Calculated properties

tetragonal Al3V (I4/mmm), D0_22 structure, 0.2 at.% excess V; PBEsol + transition-state theory with r2SCAN vibrations (remark: the same calculation in r2SCAN missed its lab check on diffusion in compounds; a lower path may exist); diffusion activation energy Q of V in the c direction at 300 °C (net atomic transport, not tracer): 2.50 eV; log₁₀(Dc / cm² s⁻¹) for net V transport at 100 °C (non-tracer): -37.2; log₁₀(Dc / cm² s⁻¹) for net V transport at 300 °C (non-tracer): -25.4; log₁₀(Dc / cm² s⁻¹) for net V transport at 400 °C (non-tracer): -22.1